Q: What does r2SCAN+rVV10, under hydrostatic pressure give for NaBeSnF<sub>7</sub> [P2<sub>1</sub>/c]?
A: The bulk modulus K under hydrostatic loading is 13 GPa.